DFT results

[DFT (r2SCAN)] Ti₂N [#136], Mn diffusion by exchange with a vacancy, on Ti's site, paired with a vacancy of Ti (remark: this method missed its lab check): activation energy for diffusion with a frozen-in vacancy concentration = 2.05 eV
[DFT (r2SCAN)] AlNi [#221], Zn diffusion by exchange with a vacancy, on Al's site, paired with a vacancy of Al (remark: this method missed its lab check; an upper bound): activation energy for diffusion with a frozen-in vacancy concentration = 2.07 eV
[DFT (r2SCAN)] NbN [P-6m2], Al migration by the vacancy mechanism, on Nb's site, paired with a vacancy of Nb (remark: this method missed its lab check): activation energy for diffusion with a frozen-in vacancy concentration = 2.00 eV
[PBEsol on r2SCAN geometries] TiC [#225], Ru diffusion by exchange with a vacancy, on C's site, paired with a vacancy of C (remark: the same calculation in r2SCAN missed its lab check): activation energy for diffusion with a frozen-in vacancy concentration = 1.85 eV
[optB86b-vdW on r2SCAN geometries] ZrN [Fm-3m], Cu migration by the vacancy mechanism, on N's site, paired with a vacancy of N (remark: the same calculation in r2SCAN missed its lab check): activation energy for diffusion with a frozen-in vacancy concentration = 3.00 eV
[DFT (r2SCAN)] Ta₂N [#162], Mn diffusion by exchange with a vacancy, on Ta's site, paired with a vacancy of Ta (remark: this method missed its lab check): activation energy for diffusion with a frozen-in vacancy concentration = 3.31 eV
[optB86b-vdW on r2SCAN geometries] TaTiN₂ [#141], migration of the Ni(N)–Vac(N) pair, an ordered alloy (remark: the same calculation in r2SCAN missed its lab check): activation energy for diffusion with a frozen-in vacancy concentration = 2.30 eV
[PBEsol on r2SCAN geometries] NiSi [Pnma], Cu migration by the vacancy mechanism, on Si's site, paired with a vacancy of Si, axes b < a < c (remark: the same calculation in r2SCAN missed its lab check): activation energy for diffusion with a frozen-in vacancy concentration = 1.33 eV
[PBEsol on r2SCAN geometries] MoSi₂ [#139], Pt diffusion by exchange with a vacancy, on Si's site, paired with a vacancy of Si (remark: the same calculation in r2SCAN missed its lab check; may not be converged with the cell's size; an upper bound): activation energy for diffusion with a frozen-in vacancy concentration = 0.62 eV
[RPBE on r2SCAN geometries] WSi₂ [#139], Ag diffusion by exchange with a vacancy, on W's site, paired with a vacancy of W (remark: the same calculation in r2SCAN missed its lab check; may not be converged with the cell's size; an upper bound): activation energy for diffusion with a frozen-in vacancy concentration = 6.22 eV
[optB86b-vdW on r2SCAN geometries] HfN [#225], Ru diffusion by exchange with a vacancy, on Hf's site, paired with a vacancy of Hf (remark: the same calculation in r2SCAN missed its lab check; a lower path may be missing): activation energy for diffusion with a frozen-in vacancy concentration = 2.72 eV
[optB86b-vdW on r2SCAN geometries] NbC [#225], Al diffusion by exchange with a vacancy, on C's site, paired with a vacancy of C (remark: the same calculation in r2SCAN missed its lab check): activation energy for diffusion with a frozen-in vacancy concentration = 2.17 eV
[RPBE on r2SCAN geometries] AlTiN₂ [#141], migration of the Pt(N)–Vac(N) pair, an ordered alloy (remark: the same calculation in r2SCAN missed its lab check): activation energy for diffusion with a frozen-in vacancy concentration = 2.35 eV
[PBEsol on r2SCAN geometries] TaSi₂ [#180], Zn diffusion by exchange with a vacancy, on Si's site, paired with a vacancy of Si (remark: the same calculation in r2SCAN missed its lab check): activation energy for diffusion with a frozen-in vacancy concentration = 0.87 eV
[DFT (r2SCAN)] MoC [P-6m2], Co migration by the vacancy mechanism, on C's site, paired with a vacancy of C (remark: this method missed its lab check): activation energy for diffusion with a frozen-in vacancy concentration = 1.88 eV
[PBEsol on r2SCAN geometries] TaC [Fm-3m], Li migration by the vacancy mechanism, on Ta's site, paired with a vacancy of Ta (remark: the same calculation in r2SCAN missed its lab check; the lowest pair isn't fully relaxed; may not be converged with the cell's size): activation energy for diffusion with a frozen-in vacancy concentration = 5.10 eV